CuMg2AlSe4 (I-42m) | r2SCAN | V_zz at the Se nucleus: 11.5 ×10²¹ V/m² | EFG asymmetry parameter η at the Se site: 0.41